| formula | symmetry | functional | minimum optical phonon frequency ω_min at the Γ point (imaginary modes negative) [cm-1] | κl,avg (300 K) [W m-1 K-1] | in-plane (⊥ c) lattice thermal conductivity at 300 K [W m-1 K-1] | c-axis phonon thermal conductivity κph at T = 300 K [W m-1 K-1] | average κL at 300 K (isotopically pure) [W m-1 K-1] |
|---|---|---|---|---|---|---|---|
| Al2PSb | P-4m2 | PBEsol | 90.38 | 32.52 | 36.38 | 24.79 | 33.32 |